Calculated properties

With r2SCAN meta-GGA, we obtain for NbRbCsI6 in F-43m a formation energy from the elements of -1.3 eV atom⁻¹.

With SevenNet-0 (machine-learned potential), we obtain for AgGe2P3 in Cc a formation energy from the elements of 0.0 eV atom⁻¹.

Calculations on BiNi4Zr3AsSb2 in I222 with DFT (PBEsol) yield a formation energy from the elements of -0.6 eV atom⁻¹.

With HSE06 hybrid DFT, we obtain for AlInAuCuTe4 in I-4 a formation energy from the elements of -0.4 eV atom⁻¹.

With rVV10, we obtain for TiWZr2Te8 in C2/m a formation energy from the elements of -0.5 eV atom⁻¹.

With PET-OMat-S+D3(BJ) (machine-learned potential), we obtain for W3Se4STe in P1 a formation energy from the elements of -0.5 eV atom⁻¹.

With optB86b-vdW, we obtain for MoVC in P3m1 (remark: doubtful: it includes the strain energy of another functional's geometry) a formation energy from the elements of -0.4 eV atom⁻¹.

With MACE-MPA-0 (machine-learned potential), we obtain for AlCoTi2 in R3m (remark: doubtful: it relaxed to a cell whose proportions differ from the given one's by over 8%) a formation energy from the elements of -0.1 eV atom⁻¹.

Calculations on Os2RuZn3F18 in P3 with DFT-LDA (remark: doubtful: it includes the strain energy of another functional's geometry) yield a formation energy from the elements of -2.0 eV atom⁻¹.

Calculations on Ag3YLa2Mg3 in Amm2 with LAK (remark: doubtful: it includes the strain energy of another functional's geometry) yield a formation energy from the elements of -0.2 eV atom⁻¹.

Calculations on YPtSn in P-62m with r2SCAN meta-GGA yield a formation energy from the elements of -1.2 eV atom⁻¹.

Calculations on GaIn2Te3 in C2/m with PET-OMat-S (machine-learned potential) yield a formation energy from the elements of -0.3 eV atom⁻¹.